tetragonal Ca$_2$CoO$_3$Br (P4/nmm) | DFT-r2SCAN (remark: doubtful: it includes the strain energy of another functional's geometry) | heat of formation -2.3 eV per atom
In3AlP2As2 (Cm) | DFT-PBEsol | heat of formation -0.3 eV per atom